Formula; Symmetry; Case; Method; Remark; Result; experiment
TeCrO₆; Pm, monoclinic; -; HSE06; -; calculated bandgap energy 2.37 eV; -
ordered Sn₀.₂Ge₀.₈; C2/m, monoclinic; -; PBE; -; "length of lattice vector a 13.92 Å; b lattice parameter 4.203 Å; c 10.28 Å; theoretical density 5.182 g/cc; mean NN distance 2.533 Å; interaxial angle β in the conventional cell 119.2 deg"; -
GaF3; R-3c; -; GW (G0W0 from PBE); -; calculated bandgap energy 8.51 eV; band gap 9.8 eV
Ga₂AlAs₂Sb(112̄0) slab; P3m1, trigonal; 6.3 Å film; optB88-vdW; doubtful: it includes the strain energy of another functional's geometry; surface energy γ 0.71 J/m²; -
wurtzite magnesium oxide; P6₃mc, hexagonal; -; PBE; -; "length of lattice vector a 3.312 Å; c 5.113 Å; theoretical density 2.756 g/cc; mean NN distance 1.990 Å; average distance between Mg and its 4 nearest neighbours 1.994 Å"; MgO (magnesia, Fm-3m): density 3.58 g/cm³
ordered Cd₀.₆Hg₀.₄S; R3m, rhombohedral; neutral S-on-Hg antisite defect (S(Hg)) (site 1 of 2), 30-atom cell, from the pure elements; r2SCAN+D4; doubtful: it includes the strain energy of another functional's geometry; energy of formation 2.23 eV; -
Co₃Ag; Pm3̄m, cubic; -; PBEsol; -; mean atomic volume 12.1 A^3/atom; -
RbO3Br; R3m; (11-20) surface, 9.2 Å film; r2SCAN+D3(BJ)-ATM; -; electron affinity χ 2.28 eV; -